First-principles data

We ran DFT-HSE06 on a tellurium interstitial in wurtzite zinc telluride (space group No. 186) and found that its transition level above valence band (+1/0) is 0.34 eV, its transition level below conduction band (+1/0) is 2.01 eV, its transition level above valence band (0/-2) is 2.19 eV and its transition level below conduction band (0/-2) is 0.15 eV.
We ran DFT-HSE06 on iron incorporated on the magnesium sublattice in Mg1 N2 Zn2 (space group No. 164) and found that its transition level above valence band (+1/0) is 0.70 eV and its transition level below conduction band (+1/0) is 0.75 eV.
We ran r²SCAN with HSE06 band edges on Al vacancy in alpha-Al2O3 (space group R-3c) (remark: further charges may be stable) and found that its transition level above valence band (-2/-3) is 3.39 eV and its transition level below conduction band (-2/-3) is 4.70 eV.
When the oxygen vacancy in hexagonal yttrium oxide (space group No. 164) (on the 1a site, fractional coordinates 0, 0, 0) is calculated with r²SCAN with HSE06 band edges (remark: further charges may be stable), the transition level above valence band (+2/0) is 4.27 eV and the transition level below conduction band (+2/0) is 1.48 eV.